1. gamma′-NNi4, biaxially strained by +1.2% in the (001) plane: WC net magnetic moment μ 0.28 μB per atom
2. BrCl4Cs2IS (space group I4mm): MACE-MPA-0 (machine-learned potential) formation energy per atom -1.06 eV atom⁻¹
3. Bi2Ga5PSb2 (space group R3m): DFT-PBEsol (remark: without LO-TO splitting) maximum zone-center phonon frequency (no LO-TO splitting) 330 cm-1
4. Ca2NiRh3 (space group R-3m): r²SCAN+rVV10 electronic density of states near the Fermi level (within about 0.2 eV) 0.807 states/eV per atom